Calculated properties

A neutral Ag-on-Zn antisite in LaAg3Zn2 (P6/mmm, hexagonal) (36-atom cell, from the pure elements) was studied in optPBE-vdW (remark: doubtful: it includes the strain energy of another functional's geometry), where its E_form equals 0.40 eV.
A neutral Cu vacancy in KCuTe (P-6m2, hexagonal) (24-atom cell, from the pure elements) was studied in r²SCAN, where its E_form equals -0.01 eV.